Calculated properties

With PET-OMat-S (machine-learned potential), we obtain for Cu5Co3Ru2 [P-6m2, No. 187] a bulk modulus K of 164 GPa.